Formula	Symmetry	Method	Result
Ga$_3$O$_3$N	R$\bar{3}$m	r2SCAN	average atomic basin volume of gallium from Bader analysis 7.8 Å^3; average atomic basin volume of oxygen from Bader analysis 12.0 Å^3; average atomic basin volume of nitrogen from Bader analysis 12.3 Å^3
BaIn$_2$ZrF$_8$	P2/m	r2SCAN	average atomic basin volume of barium from Bader analysis 25.2 Å^3; average atomic basin volume of indium from Bader analysis 29.8 Å^3; average atomic basin volume of zirconium from Bader analysis 9.9 Å^3; average atomic basin volume of fluorine from Bader analysis 16.0 Å^3
Sc6PtAg5	Immm	r2SCAN	average atomic basin volume of scandium from Bader analysis 11.7 Å^3; average atomic basin volume of platinum from Bader analysis 30.7 Å^3; average atomic basin volume of silver from Bader analysis 26.5 Å^3
CsAuI2	C2/m	r2SCAN+rVV10	average atomic basin volume of cesium from Bader analysis 39.4 Å^3; average atomic basin volume of gold from Bader analysis 32.2 Å^3; average atomic basin volume of iodine from Bader analysis 47.7 Å^3